First-principles data

Task: estimate the ωB97M-V//r²SCAN+rVV10 result for OH adsorbed on amorphous SiO2 with 4.1 OH per nm² (coverage 0.69 per nm², intact) (remark: the same calculation in r2SCAN+rVV10 missed its lab check; distant slab atoms move, so it may depend on the cell's size; one small patch, and a learned potential made the glass; the surface is metastable, as it has a lower form; a bond of the surface opens).
Answer: adsorption energy (negative if bound) -0.76 eV